First-principles data

Within r²SCAN+U, ordered K2.5Na0.5CeS3O12 (C2/m) is found to have a rms displacement at 298 K (K, a) of 0.175 Å, a rms displacement at 298 K (K, b) of 0.126 Å, a rms displacement at 298 K (K, c) of 0.125 Å, a rms displacement at 298 K (Na, a) of 0.128 Å, a rms displacement at 298 K (Na, b) of 0.109 Å and a rms displacement at 298 K (Na, c) of 0.112 Å.
NaLa2IrO6 (P21/c) (at 300 K) was studied in r²SCAN, where its lattice thermal conductivity equals 3.1 W/(m K), its isotopically pure lattice thermal conductivity equals 3.1 W/(m K), its lattice thermal conductivity in 100 nm grains equals 2.2 W/(m K), its lattice thermal diffusivity equals 1.2 mm²/s, its isochoric heat capacity equals 2.53 MJ/(m³ K) and its heat capacity weighted anharmonic linewidth percent of frequency equals 2.7.
Within r²SCAN with spin–orbit coupling, conduction electrons in HfZnBa2S5 (Cmc21) is found to have a Seebeck coefficient at 900 K (doping 1e+18 per cm³) of -606 μV/K, a Seebeck coefficient at 900 K (doping 1e+19 per cm³) of -409 μV/K, a Seebeck coefficient at 900 K (doping 1e+20 per cm³) of -215 μV/K and a Seebeck coefficient at 900 K (doping 1e+21 per cm³) of -53 μV/K.
Within r²SCAN+rVV10, lutetium oxide bromide (P4/nmm) (at 300 K) is found to have a median speed (heat carriers along the worst direction) of 1.0 km/s and a median lifetime (heat carriers along the worst direction) of 23 ps.
rokühnite (FeCl2·2H2O) was studied in r²SCAN+U+rVV10, where its calculated least direct gap equals 3.38 eV.
In2S5 (Cc) (at 300 K) was studied in r²SCAN+rVV10, where its lattice thermal conductivity equals 0.77 W/(m K), its isotopically pure lattice thermal conductivity equals 0.77 W/(m K), its lattice thermal conductivity in 100 nm grains equals 0.69 W/(m K), its lattice thermal diffusivity equals 0.49 mm²/s, its isochoric heat capacity equals 1.59 MJ/(m³ K) and its heat capacity weighted anharmonic linewidth percent of frequency equals 4.6.
Conduction electrons in Al2BaTe2Se2 (Cccm) was studied in HSE06 with spin–orbit coupling, where its Seebeck coefficient at 900 K (doping 1e+18 per cm³) equals -559 μV/K, its Seebeck coefficient at 900 K (doping 1e+19 per cm³) equals -363 μV/K, its Seebeck coefficient at 900 K (doping 1e+20 per cm³) equals -193 μV/K and its Seebeck coefficient at 900 K (doping 1e+21 per cm³) equals -90 μV/K.
Within r²SCAN, GdO2H2Cl (P21/m) is found to have a net moment of 0.00 μB per atom.